Y3AgPd2Si2Ge (Amm2)
functional: OFR2
density of states N(E) averaged over approximately EF ± 0.2 eV: 0.546 states/eV per atom

CaYSe2 (R-3m), +4.5% biaxial strain in the (0001) plane, other dimensions held
functional: LDA
density of states N(E) averaged over approximately EF ± 0.2 eV: 0.412 states/eV per atom
average electron speed at the Fermi level: 5.784 10⁵ m/s
E(ε) − E(0): 43.66 meV atom⁻¹
average in-plane stress (σxx + σyy)/2 (tensile > 0): 6.149 GPa

Ir3Al (I4/mcm), -1% biaxial strain in the (001) plane
functional: SG4
density of states N(E) averaged over approximately EF ± 0.2 eV: 0.736 states/eV per atom
E(ε) − E(0): 4.154 meV atom⁻¹
average in-plane stress (σxx + σyy)/2 (tensile > 0): -5.193 GPa

Nb2AuC (P63/mmc), biaxial ε∥ = +2%, (11-20) plane
functional: PBEsol
density of states N(E) averaged over approximately EF ± 0.2 eV: 0.516 states/eV per atom
E(ε) − E(0): 11.93 meV atom⁻¹
average in-plane stress (σxx + σyy)/2 (tensile > 0): 6.691 GPa

Ti2Co4Al3 (P-3m1)
functional: LDA
density of states N(E) averaged over approximately EF ± 0.2 eV: 0.803 states/eV per atom
largest atomic spin magnetic moment: 0.000 μB

Sc5Ag4Sn (P4/mmm)
functional: PBEsol
remark: doubtful: the average over energy may be far from the value at the Fermi level itself, and can even change the other way
density of states N(E) averaged over approximately EF ± 0.2 eV: 0.906 states/eV per atom

Ru2NiAl2 (I4mm)
functional: LDA
density of states N(E) averaged over approximately EF ± 0.2 eV: 1.120 states/eV per atom

rock-salt VN (Fm-3m), at a pressure of 16 GPa
functional: r2SCAN
density of states N(E) averaged over approximately EF ± 0.2 eV: 0.755 states/eV per atom
average electron speed at the Fermi level: 4.725 10⁵ m/s

TaMoRu3Co3 (P-4m2)
functional: PBEsol
density of states N(E) averaged over approximately EF ± 0.2 eV: 0.930 states/eV per atom

MgY2Ag (Fm-3m)
functional: PBEsol
density of states N(E) averaged over approximately EF ± 0.2 eV: 1.185 states/eV per atom
average electron speed at the Fermi level: 2.497 10⁵ m/s
total energy with respect to the P4/mmm structure: 44.61 meV atom⁻¹

LaCoH5 (Immm), at a pressure of 6 GPa
functional: TASK
density of states N(E) averaged over approximately EF ± 0.2 eV: 0.082 states/eV per atom

NbSn2Se2S4 (C2/m), +1.5% biaxial strain in the (001) plane, other dimensions held
functional: LDA
density of states N(E) averaged over approximately EF ± 0.2 eV: 0.289 states/eV per atom